Calculated properties

r2SCAN shifted to the HSE06 gap run on Ca2PbUO6 in R3 finished: n_o(589 nm) = 2.17, n_c(589 nm) = 2.16
r2SCAN run on PuGeOSe2 in P21/m finished: E_form = -1.67 eV atom⁻¹